Simulation summary

We ran PBEsol on zircon LuVO4 (under uniaxial strain of +2.4% in the [001] direction) and found that its strain energy E_s is 5.549 meV per atom and its uniaxial stress (tension positive) is 5.695 GPa.
We ran LDA on beryllium magnesium selenide (BeMgSe2) in No. 115 and found that its c13 is 51.93 GPa, its c33 is 106.4 GPa, its c44 is 30.18 GPa, its Poisson's ratio (Hill) is 0.320, its speed of sound (longitudinal, polycrystalline) is 5.111 km/s and its speed of sound (shear waves, polycrystal) is 2.631 km/s.
We ran r²SCAN on MnFeZn4 in P4/mmm and found that its net magnetization is 1.08 μ_B/atom.
When magnesium vanadium oxide (MgV2O6) in No. 12 (under biaxial strain of -2.4% in the (010) plane) is calculated with TM, the computed E_g (direct) is 2.944 eV.